crystal; symmetry; case; method; remark; E_surf [J m⁻²]; observed
AuZr2; I4/mmm; (001) surface, 22.8 Å film; PBE; doubtful: it includes the strain energy of another functional's geometry; 2.13; -
wurtzite GaP; P63mc; (10-10) surface, 6.7 Å film; WC; doubtful: it includes the strain energy of another functional's geometry; 0.72; GaP (F-43m): surface energy = 2.6 J/m² (single crystal, (100) face, indentation bend fracture)